At the HISS level, an O vacancy with added N near the interface of amorphous SiO2 on amorphous InGaZnO4 (model 2) (0.5 Å into the amorphous InGaZnO4 from interface 1) (remark: one site in one model; one charge is only metastable; includes a wider rearrangement of the stack; an unsure charge correction; the same calculation in HSE06 missed its lab check) shows a transition level above valence band of amorphous InGaZnO4 (+4/+3) of 4.74 eV.